Computed values

Cu substituting for Ti at the Σ5 (310)[001] symmetric tilt grain boundary in rock-salt TiN (1 solute atom per 0.57 nm²) was studied in RPBE (remark: not checked against measurements), where its energy change on moving the solute from a substitutional site in bulk TiN to the most stable segregation site equals -0.95 eV.